scalar-relativistic r2SCAN predicts that a homonuclear pair of neutral tellurium atoms in isolation (lowest state found, referenced to the free atoms) (remark: not checked against measurements) has an interatomic potential energy U(r) at r = 1.4 Å of 62.24 eV, an interatomic potential energy U(r) at r = 1.5 Å of 42.02 eV, an interatomic potential energy U(r) at r = 1.6 Å of 27.85 eV, an interatomic potential energy U(r) at r = 1.8 Å of 10.72 eV, an interatomic potential energy U(r) at r = 2 Å of 2.325 eV and an interatomic potential energy U(r) at r = 2.2 Å of -1.472 eV. scalar-relativistic ωB97M-V gives a single gas-phase pair of neutral Ca and Ag atoms (lowest state found, referenced to the free atoms) (remark: not checked against measurements) an interatomic potential energy U(r) at r = 0.25 Å of 9757.8 eV, an interatomic potential energy U(r) at r = 0.3 Å of 6504.6 eV, an interatomic potential energy U(r) at r = 0.35 Å of 4380.3 eV, an interatomic potential energy U(r) at r = 0.4 Å of 3065.5 eV, an interatomic potential energy U(r) at r = 0.45 Å of 2217.0 eV and an interatomic potential energy U(r) at r = 0.5 Å of 1644.1 eV. scalar-relativistic MP2 predicts that a single gas-phase pair of neutral Nb and Os atoms (lowest state found, referenced to the free atoms) (remark: not checked against measurements) has an interatomic potential energy U(r) at r = 0.4 Å of 7172.7 eV, an interatomic potential energy U(r) at r = 0.45 Å of 5015.7 eV, an interatomic potential energy U(r) at r = 0.5 Å of 3534.7 eV, an interatomic potential energy U(r) at r = 0.6 Å of 1880.7 eV, an interatomic potential energy U(r) at r = 0.7 Å of 1077.3 eV and an interatomic potential energy U(r) at r = 0.8 Å of 633.3 eV. scalar-relativistic CCSD(T) predicts that a single gas-phase pair of neutral Na and Cu atoms (lowest state found, referenced to the free atoms) (remark: not checked against measurements) has an interatomic potential energy U(r) at r = 1 Å of 49.36 eV, an interatomic potential energy U(r) at r = 1.2 Å of 18.37 eV, an interatomic potential energy U(r) at r = 1.3 Å of 11.41 eV, an interatomic potential energy U(r) at r = 1.4 Å of 7.089 eV, an interatomic potential energy U(r) at r = 1.5 Å of 4.304 eV and an interatomic potential energy U(r) at r = 1.6 Å of 2.445 eV. scalar-relativistic CCSD(T) gives a single gas-phase pair of neutral Ar and Zn atoms (lowest state found, referenced to the free atoms) (remark: not checked against measurements) an interatomic potential energy U(r) at r = 0.2 Å of 10136.3 eV, an interatomic potential energy U(r) at r = 0.25 Å of 6267.2 eV, an interatomic potential energy U(r) at r = 0.3 Å of 4032.6 eV, an interatomic potential energy U(r) at r = 0.35 Å of 2719.6 eV, an interatomic potential energy U(r) at r = 0.4 Å of 1920.3 eV and an interatomic potential energy U(r) at r = 0.45 Å of 1406.9 eV. scalar-relativistic CCSD(T) gives a single gas-phase pair of neutral Ti and Pt atoms (lowest state found, referenced to the free atoms) (remark: not checked against measurements) an interatomic potential energy U(r) at r = 0.35 Å of 6436.1 eV, an interatomic potential energy U(r) at r = 0.4 Å of 4403.1 eV, an interatomic potential energy U(r) at r = 0.45 Å of 3090.9 eV, an interatomic potential energy U(r) at r = 0.5 Å of 2230.6 eV, an interatomic potential energy U(r) at r = 0.6 Å of 1234.5 eV and an interatomic potential energy U(r) at r = 0.7 Å of 696.5 eV. scalar-relativistic Hartree-Fock predicts that a homonuclear pair of neutral scandium atoms in isolation (lowest state found, referenced to the free atoms) (remark: not checked against measurements) has an interatomic potential energy U(r) at r = 0.5 Å of 913.7 eV, an interatomic potential energy U(r) at r = 0.6 Å of 542.8 eV, an interatomic potential energy U(r) at r = 0.7 Å of 324.6 eV, an interatomic potential energy U(r) at r = 0.8 Å of 196.5 eV, an interatomic potential energy U(r) at r = 0.9 Å of 126.7 eV and an interatomic potential energy U(r) at r = 1 Å of 85.51 eV. scalar-relativistic ωB97M-V predicts that an isolated pair of neutral O and Au atoms (lowest electronic state found, relative to the separate atoms) (remark: not checked against measurements) has an interatomic potential energy U(r) at r = 0.2 Å of 9866.7 eV, an interatomic potential energy U(r) at r = 0.25 Å of 6105.5 eV, an interatomic potential energy U(r) at r = 0.3 Å of 3950.7 eV, an interatomic potential energy U(r) at r = 0.35 Å of 2644.4 eV, an interatomic potential energy U(r) at r = 0.4 Å of 1839.3 eV and an interatomic potential energy U(r) at r = 0.45 Å of 1319.2 eV.